{"compound": "RbHS", "space_group": "P21/m", "method": "HSE", "ΔEf [eV per atom]": -0.85, "experiment": "RbHS (R-3m): formation enthalpy = -62.4 kcal/mol (298 K)"}
{"compound": "Hf3ZrIr4Sb4", "space_group": "P-42m", "method": "LAK", "remark": "doubtful: it includes the strain energy of another functional's geometry", "ΔEf [eV per atom]": -0.78}
{"compound": "Hf2N2O", "space_group": "P21/m", "method": "BEEF-vdW", "remark": "doubtful: it includes the strain energy of another functional's geometry", "ΔEf [eV per atom]": -2.13}
{"compound": "MgCd2HgSe4", "space_group": "I-42m", "method": "r2SCAN+SOC", "ΔEf [eV per atom]": -0.81}